{"compound": "Cd₂SnS₂Se", "space_group": "#156", "method": "PBE", "density of states within about 0.2 eV of the Fermi energy [states/eV per atom]": 0.118, "G_VRH [GPa]": 10.36, "Hill-averaged Young's modulus [GPa]": 27.80, "c11 [GPa]": 67.28, "c12 [GPa]": 49.29, "c13 [GPa]": 12.14}
{"compound": "KInBr2", "space_group": "P-3m1", "method": "PBE", "c33 [GPa]": 27.13, "c44 [GPa]": 8.26}